{"compound": "amorphous Ga2O3", "system": "Ga atom (with a share of the trapped electrons; neighbours O at 1.88, 1.96 and 2.01 Å; nearest metal Ga at 2.50 Å; 3.27 Å from the defect) at interstitial H (charge -1; as a hydroxyl; nearest metals Ga at 2.4 Å, Ga at 2.4 Å, Ga at 2.5 Å, Ga at 3.0 Å and Ga at 3.2 Å)", "method": "LAK ΔSCF on r²SCAN geometries", "remark": "not checked against measurements; a learned potential made the glass; metals trap two of the electrons; without the cell's charged background, about 0.2 eV higher per unit of positive charge", "ΔBE(Ga 2p) relative to the Ga mean in the defect-free film [eV]": -0.73}